[r2SCAN+rVV10] Y₄GeAsTe₂ (P2/m): single-crystal elastic constant C46 = 19.3 GPa
[r2SCAN+rVV10] Ba₆Pt₂Au (P3̄1m): volume per atom = 46.0 Å³ per atom
[DFT (r2SCAN)] Ag2Au2Bi (C2/m): 4d-projected electron count per Ag site in the occupied bands = 9.9, normalized first moment of the occupied Ag 4d projected density of states about EF = -4.75 eV, 5d-projected electron count per Au site in the occupied bands = 9.8, normalized first moment of the occupied Au 5d projected density of states about EF = -4.36 eV, 6s-projected electron count per Bi site in the occupied bands = 1.9, normalized first moment of the occupied Bi 6s projected density of states about EF = -11.08 eV
[DFT (r2SCAN)] CaCoCuGe₂ (I4̄m2): 3d-projected electron count per Co site in the occupied bands = 7.9, normalized first moment of the occupied Co 3d projected density of states about EF = -2.22 eV, 3d-projected electron count per Cu site in the occupied bands = 9.7, normalized first moment of the occupied Cu 3d projected density of states about EF = -3.64 eV, 4s-projected electron count per Ge site in the occupied bands = 1.5, normalized first moment of the occupied Ge 4s projected density of states about EF = -9.05 eV